Computed values

Ta4GaP4Te4 (F-43m) / DFT (PBE) / heat of formation -0.28 eV atom⁻¹
MnSbClF4 (P-1) / r2SCAN+rVV10 / magnetization M 0.00 μB per atom
Cr2TiH6 (I4/mmm) / r2SCAN meta-GGA / volume per atom 7.0 Å³ per atom
Co2Na2K3F12 (Cm) / r2SCAN+U / heat of formation -2.61 eV atom⁻¹